bcc Mo(110) / Zr-terminated CrB-type ZrSi(010) junction, listed from the bottom up, matched at 12:6 surface cells, strained by up to 1.7%, close-packed rows parallel by DFT (r2SCAN) (remark: an idealized interface) -> σ_Bader(Mo, bottom) -1.1 e/nm², net charge per unit area of the upper ZrSi from Bader analysis 1.1 e/nm²
bcc Mo(110) / 9 atomic planes of O-terminated monoclinic MoO2(010) / bcc Mo(110) junction, listed from the bottom up, matched at 12:3:12 surface cells, strained by up to 2.8%, each crystal's close-packed rows turned from the last one's by 12° then 12° by DFT (r2SCAN) (remark: an idealized interface; a layer is distorted or partly rebuilt; a lower structure may exist) -> σ_Bader(Mo, bottom) 5.2 e/nm², Bader charge transfer per unit area, MoO₂ (positive when the MoO₂ donates electrons) -10.3 e/nm², Bader charge per area on the upper Mo (positive = electron loss) 5.2 e/nm²
BCC Mo(110) to CsCl-type OsSi(110) contact, listed from the bottom up, matched at 11:6 surface cells, strained by up to 1.4%, each crystal's close-packed rows turned from the last one's by 9° by DFT (r2SCAN) (remark: an idealized interface) -> σ_Bader(Mo, bottom) 2.8 e/nm², net charge per unit area of the upper OsSi from Bader analysis -2.8 e/nm²
bcc Mo(110) / 4 atomic planes of fcc Al(111) / bcc Mo(110) junction, listed from the bottom up, strained by up to 2.8%, close-packed rows parallel by DFT (r2SCAN) (remark: an idealized interface; a layer is distorted or partly rebuilt) -> σ_Bader(Mo, bottom) -6.1 e/nm², net Bader charge of the Al normalized to interface area 12.2 e/nm², Bader charge per area on the upper Mo (positive = electron loss) -6.1 e/nm²
bcc Mo(110) / 3 atomic planes of N-terminated rock-salt TiN(111) / bcc W(110) junction, listed from the bottom up, matched at 10:9:10 surface cells, strained by up to 1.1%, close-packed rows parallel by DFT (r2SCAN) (remark: an idealized interface) -> σ_Bader(Mo, bottom) 9.5 e/nm², Bader charge transfer per unit area, TiN (positive when the TiN donates electrons) -20.0 e/nm², Bader charge per area on the upper W (positive = electron loss) 10.6 e/nm²